Relaxed structures from a DFT study of interstitial Zn in Al4Sb3As (P-43m)

They can include metastable forms and reference structures, such as a clean host or a free molecule. Learned potentials proposed many of the starting structures, and made any amorphous part.

A periodic cell (Al48As12Sb36Zn, charge +1, atomic moments summing to 0.4 μB), relaxed in r2SCAN+rVV10:
97
Lattice="6.0351 12.0703 6.0351 6.0351 6.0351 -12.0703 -6.0351 12.0703 -6.0351" pbc="T T T"
Sb 0.003 15.095 -15.085
Zn 3.015 21.135 -15.087
Al 1.434 16.662 -13.502
Sb 3.018 9.059 -12.068
As 0.004 12.076 -12.07
Sb 3.015 15.095 -12.072
As -0.008 18.102 -12.06
Sb 3.021 21.128 -12.071
Al 4.582 10.643 -10.637
Al 1.448 13.522 -10.625
Al -1.457 16.65 -10.619
Al 4.588 16.642 -10.609
Al 1.437 19.546 -10.624
Al 4.602 22.711 -10.618
Sb 3.019 6.043 -9.053
Sb 6.032 9.057 -9.058
Sb -3.017 12.078 -9.051
Sb 3.016 12.073 -9.054
Sb -0.001 15.088 -9.053
Sb 3.028 18.116 -9.063
Sb 6.037 21.13 -9.053
Sb 3.021 24.145 -9.053
Sb 6.039 15.08 -9.044
Al 4.586 7.475 -7.47
Al 1.452 10.615 -7.491
Al -1.435 13.51 -7.483
Al 4.566 13.533 -7.48
Al 1.462 16.659 -7.504
Al 7.48 16.661 -7.479
Al 4.591 19.56 -7.481
Al 1.45 22.699 -7.482
Al 7.483 22.699 -7.48
Al 4.592 25.593 -7.48
Al 7.423 10.679 -7.427
As 0.045 18.148 -6.082
As 0 6.041 -6.031
Sb -3.014 9.06 -6.032
Sb 3.017 9.052 -6.035
As 0.01 12.067 -6.043
As 5.988 12.113 -5.99
Sb -3.023 15.092 -6.038
Sb 3.008 15.101 -6.028
Sb 9.044 15.08 -6.039
As 6.035 18.109 -6.034
Sb 3.027 21.137 -6.04
Al 1.444 7.486 -4.586
Al -1.432 10.628 -4.601
Al 4.566 10.624 -4.574
Al -4.645 13.462 -4.644
Al 1.447 13.51 -4.599
Al 7.48 13.534 -4.566
Al 10.605 16.643 -4.582
Al -1.392 16.714 -4.647
Al 4.588 16.665 -4.585
Al 1.469 19.569 -4.59
Al 7.482 19.558 -4.587
Al 4.593 22.703 -4.587
Sb 0.002 3.024 -3.017
Sb -3.017 6.036 -3.016
Sb 3.018 6.039 -3.019
Sb -0.002 9.061 -3.019
Sb 6.042 9.066 -3.028
Sb -3.017 12.072 -3.017
Sb 3.008 12.081 -3.008
Sb 0 15.093 -3.015
Sb 6.03 15.103 -3.008
Sb 3.018 18.11 -3.014
Sb -0.003 21.115 -3.026
Sb 6.033 21.124 -3.02
Al 1.434 4.608 -1.453
Al -1.456 7.493 -1.455
Al 4.59 7.498 -1.469
Al 1.453 22.678 -1.464
Al 1.462 10.607 -1.446
Al -1.391 13.463 -1.392
Al 4.589 13.525 -1.444
Al 1.453 16.675 -1.433
Al 7.484 16.668 -1.441
Al -1.435 19.555 -1.435
Al 4.59 19.557 -1.443
As -0.007 6.045 -0.007
Sb 3.028 9.046 0.004
As 0.043 12.029 0.043
As 6.037 12.074 -0.001
Sb 3.017 15.095 0.002
Sb 9.05 15.089 -0.003
As 0.008 18.115 0.008
Al 1.435 7.487 1.434
Al 4.592 10.626 1.445
Al 7.483 13.523 1.447
Al 4.589 16.665 1.449
Al 1.464 13.525 1.464
Al 1.457 19.563 1.457
Sb 3.016 6.035 3.016
Sb 3.019 12.061 3.018
Al 4.573 13.527 4.573
As 5.992 12.028 5.992

A periodic cell (Al24As6Sb18Zn, charge +2), relaxed in r2SCAN+rVV10 with forces of up to 0.18 eV/Å left:
49
Lattice="-6.0351 -6.0351 6.0351 -6.0351 6.0351 6.0351 -6.0351 0 -12.0703" pbc="T T T"
Al -7.526 1.448 -7.499
Sb -9.111 -3.014 -6.143
As -6.05 0.043 -6.038
Sb -9.074 3.006 -6.04
Al -10.76 -4.642 -4.622
Al -7.477 -1.361 -4.601
Al -10.628 1.442 -4.588
Al -4.585 1.452 -4.565
Zn -8.203 -3.874 -3.864
Sb -12.091 -3.028 -3.017
Sb -9.079 -0.01 -3.005
Sb -3.038 -0.015 -3.02
Sb -12.076 3.017 -3.027
Sb -6.035 3.01 -3.007
Al -13.503 1.404 -1.491
Al -7.49 1.441 -1.461
Al -10.632 -1.475 -1.445
Al -10.723 4.536 -1.355
Al -4.567 -1.341 -1.329
Sb -9.054 -3.026 0.007
As -12.082 -0.007 0.004
As -6.083 0.027 0.041
Sb -9.047 3.015 -0.011
Al -13.496 -1.507 1.416
Al -10.576 1.401 1.42
Al -7.492 -1.462 1.468
Al -1.49 -1.473 1.459
Al -4.609 1.455 1.471
Al -7.496 4.562 1.471
Sb -6.057 -3.041 3.04
Sb -15.127 -0.121 3.036
Sb -9.059 -0.024 3.034
Sb -3.044 -0.016 3.025
Sb -11.953 3.032 3.048
Sb -6.051 3.009 3.034
Al -7.521 -4.597 4.595
Al -10.62 -1.472 4.599
Al -4.721 -1.347 4.563
Al -7.515 1.461 4.584
Al -4.603 4.569 4.587
Al -13.485 1.402 4.695
Sb -9.072 -3.039 6.049
Sb -9.091 3.003 6.044
As -6.094 5.981 6.01
As -12.05 -0.047 6.076
As -6.096 0.032 6.071
Al -7.514 -1.466 7.482
Al -10.63 1.441 7.51
Sb -9.07 -0.027 9.059

A periodic cell (Al24As6Sb18Zn, charge +2), relaxed in HSE06 with forces of up to 0.12 eV/Å left:
49
Lattice="-6.0351 -6.0351 6.0351 -6.0351 6.0351 6.0351 -6.0351 0 -12.0703" pbc="T T T"
Sb -9.037 -0.029 -9.058
Al -7.497 1.428 -7.487
As -5.996 0.019 -6.075
Sb -9.048 -3.031 -6.036
Sb -9.044 3.006 -6.031
Al -10.678 -4.654 -4.654
Al -7.414 -1.421 -4.648
Al -10.631 1.42 -4.622
Al -4.579 1.434 -4.581
Sb -12.062 -3.029 -3.03
Zn -9.041 -3.007 -3.022
Sb -15.069 -0.018 -3.012
Sb -9.045 -0.03 -3.023
Sb -3.009 -0.021 -3.042
Sb -12.048 3.004 -3.039
Sb -6.03 3.003 -3.019
Al -13.495 1.434 -1.474
Al -10.614 4.563 -1.459
Al -10.668 -1.423 -1.402
Al -4.569 -1.436 -1.44
Al -7.444 1.418 -1.436
Sb -9.026 -3.03 -0.02
As -12.087 0.016 0.024
As -5.999 0.001 0.004
Sb -9.035 3.006 -0.028
Al -13.504 -1.474 1.441
Al -7.439 -1.434 1.437
Al -10.582 1.43 1.428
Al -7.476 4.555 1.445
Al -4.558 1.447 1.46
Sb -6.023 -3.035 3.006
Sb -15.075 0.013 3.008
Sb -9.044 -0.028 3
Sb -12.052 3.005 3.007
Sb -6.022 3.004 3.005
Al -7.49 -4.586 4.561
Al -10.583 -1.487 4.578
Al -4.603 -1.439 4.578
Al -13.431 1.379 4.634
Al -7.483 1.447 4.553
Al -4.568 4.556 4.567
Sb -9.025 -3.034 6.045
As -6.042 0.002 6.008
Sb -9.049 2.999 6.007
As -6.063 5.987 5.987
As -12.011 -0.051 6.063
Al -7.472 -1.43 7.456
Al -10.586 1.449 7.489
Al -7.492 4.551 7.471

A periodic cell (Al24As6Sb18Zn, charge +1, net moment 1 μB), relaxed in HSE06:
49
Lattice="-6.0351 -6.0351 6.0351 -6.0351 6.0351 6.0351 -6.0351 0 -12.0703" pbc="T T T"
Sb -9.034 -0.028 -9.062
Al -7.482 1.445 -7.504
As -5.987 0.037 -6.086
Sb -9.054 -3.021 -6.038
Sb -9.038 3.005 -6.037
Al -10.671 -4.658 -4.656
Al -7.414 -1.412 -4.651
Al -10.623 1.435 -4.61
Al -4.568 1.451 -4.597
Sb -12.055 -3.022 -3.038
Zn -9.04 -3.016 -3.022
Sb -15.067 -0.021 -3.01
Sb -9.041 -0.014 -3.027
Sb -3.01 -0.021 -3.047
Sb -12.057 3.007 -3.032
Sb -6.023 3.007 -3.026
Al -13.509 1.451 -1.459
Al -10.608 4.567 -1.462
Al -10.665 -1.411 -1.403
Al -4.57 -1.439 -1.446
Al -7.456 1.435 -1.447
Sb -9.024 -3.02 -0.016
As -12.093 0.038 0.031
As -6.006 0.003 -0.004
Sb -9.04 3.006 -0.018
Al -13.505 -1.467 1.441
Al -7.442 -1.44 1.438
Al -10.596 1.446 1.447
Al -4.559 1.438 1.452
Al -7.47 4.546 1.452
Sb -6.023 -3.04 3.007
Sb -15.075 -0.001 3.008
Sb -9.045 -0.028 3.002
Sb -12.06 3.012 3.018
Sb -6.024 2.986 3.009
Al -7.484 -4.609 4.56
Al -10.58 -1.492 4.584
Al -4.597 -1.443 4.576
Al -13.439 1.376 4.637
Al -7.486 1.437 4.563
Al -4.571 4.546 4.562
Sb -9.018 -3.045 6.04
As -6.036 0.002 6.015
Sb -9.06 2.99 6.012
As -6.064 5.966 5.98
As -12.01 -0.07 6.069
Al -7.47 -1.438 7.459
Al -10.593 1.427 7.492
Al -7.495 4.545 7.464

A periodic cell (Al24As6Sb18Zn), relaxed in HSE06:
49
Lattice="-6.0351 -6.0351 6.0351 -6.0351 6.0351 6.0351 -6.0351 0 -12.0703" pbc="T T T"
Sb -9.042 -0.017 -9.051
Al -7.479 1.475 -7.508
As -5.995 0.076 -6.078
Sb -9.069 -2.995 -6.026
Sb -9.04 3.02 -6.034
Al -10.676 -4.645 -4.647
Al -7.428 -1.391 -4.637
Al -10.623 1.468 -4.585
Al -4.569 1.484 -4.598
Sb -12.055 -3.003 -3.035
Zn -9.052 -3.028 -3.017
Sb -6.049 -3.004 -2.997
Sb -15.073 -0.01 -2.996
Sb -9.054 0.01 -3.015
Sb -3.026 -0.006 -3.037
Sb -12.077 3.03 -3.013
Al -10.675 -1.391 -1.391
Al -4.587 -1.43 -1.438
Al -13.53 1.483 -1.433
Al -7.481 1.467 -1.447
Al -10.623 4.592 -1.447
Sb -9.034 -2.996 -0.006
As -6.027 0.018 -0.001
Sb -9.061 3.022 0.002
As -12.11 0.078 0.051
Al -13.515 -1.443 1.452
Al -7.458 -1.433 1.451
Al -4.57 1.436 1.455
Al -10.621 1.474 1.477
Al -7.48 4.547 1.478
Sb -12.062 -3.008 3.016
Sb -6.036 -3.036 3.018
Sb -15.088 0.001 3.021
Sb -9.061 -0.02 3.018
Sb -6.037 2.972 3.023
Al -7.486 -4.624 4.571
Al -10.586 -1.49 4.61
Al -4.608 -1.435 4.584
Al -7.503 1.436 4.588
Al -4.584 4.546 4.562
Al -13.46 1.389 4.653
Sb -9.018 -3.049 6.049
As -6.04 0.018 6.036
Sb -9.088 2.992 6.029
As -6.074 5.951 5.981
As -12.023 -0.085 6.094
Al -7.479 -1.431 7.473
Al -10.614 1.412 7.506
Al -7.514 4.55 7.465

A periodic cell (Al24As6Sb18Zn, charge +2), relaxed in DD-RSH-CAM:
49
Lattice="-6.0351 -6.0351 6.0351 -6.0351 6.0351 6.0351 -6.0351 0 -12.0703" pbc="T T T"
Sb -9.035 -0.025 -9.057
Al -7.496 1.429 -7.487
As -5.99 0.018 -6.081
Sb -9.053 -3.027 -6.044
Sb -9.045 3.005 -6.034
Al -10.686 -4.664 -4.662
Al -7.406 -1.414 -4.656
Al -10.635 1.425 -4.623
Al -4.58 1.433 -4.582
Sb -12.068 -3.025 -3.033
Zn -9.041 -3.013 -3.022
Sb -15.067 -0.018 -3.014
Sb -9.041 -0.019 -3.027
Sb -3.009 -0.018 -3.043
Sb -12.053 3.004 -3.036
Sb -6.026 3.005 -3.02
Al -13.498 1.433 -1.473
Al -10.613 4.556 -1.458
Al -10.674 -1.411 -1.396
Al -4.565 -1.431 -1.435
Al -7.442 1.425 -1.434
Sb -9.025 -3.026 -0.012
As -12.091 0.019 0.027
As -6.001 0.002 0.004
Sb -9.033 3.004 -0.022
Al -13.502 -1.479 1.439
Al -7.434 -1.432 1.441
Al -10.583 1.429 1.431
Al -4.559 1.445 1.459
Al -7.474 4.554 1.451
Sb -6.022 -3.036 3.006
Sb -15.075 0.001 3.008
Sb -9.042 -0.024 2.999
Sb -12.045 3.009 3.013
Sb -6.022 2.999 3.007
Al -7.49 -4.589 4.559
Al -10.582 -1.484 4.577
Al -4.607 -1.434 4.572
Al -13.425 1.37 4.641
Al -7.483 1.444 4.555
Al -4.569 4.555 4.563
Sb -9.028 -3.038 6.04
As -6.041 0.002 6.009
Sb -9.049 2.996 6.009
As -6.067 5.981 5.984
As -12.01 -0.055 6.066
Al -7.477 -1.43 7.449
Al -10.586 1.446 7.49
Al -7.494 4.551 7.472

A periodic cell (Al24As6Sb18Zn, charge +1, net moment 1 μB), relaxed in DD-RSH-CAM:
49
Lattice="-6.0351 -6.0351 6.0351 -6.0351 6.0351 6.0351 -6.0351 0 -12.0703" pbc="T T T"
Sb -9.033 -0.024 -9.06
Al -7.481 1.445 -7.505
As -5.979 0.042 -6.092
Sb -9.055 -3.019 -6.043
Sb -9.037 3.006 -6.041
Al -10.681 -4.668 -4.666
Al -7.406 -1.401 -4.66
Al -10.624 1.439 -4.611
Al -4.567 1.45 -4.596
Sb -12.058 -3.02 -3.04
Zn -9.041 -3.021 -3.023
Sb -15.065 -0.02 -3.012
Sb -9.04 -0.006 -3.027
Sb -3.012 -0.019 -3.044
Sb -12.06 3.008 -3.031
Al -13.511 1.45 -1.46
Al -10.608 4.565 -1.463
Al -10.672 -1.4 -1.394
Al -4.57 -1.439 -1.442
Al -7.454 1.439 -1.445
Sb -9.023 -3.019 -0.011
As -12.1 0.043 0.037
As -6.009 0.003 -0.004
Sb -9.04 3.006 -0.014
Al -13.504 -1.47 1.442
Al -7.441 -1.439 1.44
Al -10.597 1.445 1.448
Al -4.559 1.435 1.449
Al -7.47 4.546 1.458
Sb -12.054 -3.028 3.01
Sb -6.022 -3.039 3.007
Sb -15.074 -0.008 3.007
Sb -9.044 -0.025 3.003
Sb -12.056 3.014 3.019
Sb -6.022 2.981 3.008
Al -7.484 -4.609 4.557
Al -10.578 -1.492 4.584
Al -4.599 -1.441 4.573
Al -13.431 1.366 4.646
Al -7.485 1.435 4.566
Al -4.572 4.545 4.557
Sb -9.018 -3.048 6.036
As -6.033 0.002 6.017
Sb -9.061 2.988 6.015
As -6.071 5.959 5.973
As -12.005 -0.077 6.077
Al -7.472 -1.438 7.455
Al -10.594 1.426 7.494
Al -7.498 4.545 7.465

A periodic cell (Al24As6Sb18Zn), relaxed in DD-RSH-CAM:
49
Lattice="-6.0351 -6.0351 6.0351 -6.0351 6.0351 6.0351 -6.0351 0 -12.0703" pbc="T T T"
Sb -9.041 -0.013 -9.052
Al -7.479 1.475 -7.509
As -5.984 0.083 -6.088
Sb -9.071 -2.997 -6.027
Sb -9.04 3.021 -6.034
Al -10.69 -4.656 -4.657
Al -7.418 -1.382 -4.651
Al -10.623 1.465 -4.587
Al -4.568 1.484 -4.597
Sb -12.058 -3.003 -3.035
Zn -9.053 -3.029 -3.016
Sb -6.046 -3.003 -2.998
Sb -15.074 -0.01 -2.996
Sb -9.053 0.011 -3.014
Sb -3.029 -0.009 -3.036
Sb -12.077 3.026 -3.013
Al -10.62 4.59 -1.451
Al -10.685 -1.383 -1.381
Al -4.589 -1.431 -1.435
Al -13.533 1.482 -1.435
Al -7.48 1.465 -1.445
Sb -9.031 -2.997 -0.004
As -6.027 0.017 0.001
Sb -9.06 3.021 0.004
As -12.118 0.083 0.058
Al -13.516 -1.445 1.455
Al -7.459 -1.431 1.454
Al -4.571 1.437 1.454
Al -10.622 1.474 1.478
Al -7.479 4.548 1.478
Sb -12.062 -3.01 3.017
Sb -6.035 -3.032 3.02
Sb -15.087 0.001 3.02
Sb -9.059 -0.014 3.02
Sb -6.036 2.975 3.021
Al -7.49 -4.622 4.566
Al -10.584 -1.49 4.606
Al -4.606 -1.432 4.584
Al -7.499 1.438 4.588
Al -4.587 4.546 4.561
Al -13.446 1.379 4.661
Sb -9.017 -3.047 6.047
As -6.04 0.017 6.036
Sb -9.088 2.991 6.03
As -6.087 5.944 5.972
As -12.012 -0.091 6.101
Al -7.479 -1.43 7.473
Al -10.613 1.414 7.51
Al -7.516 4.548 7.467
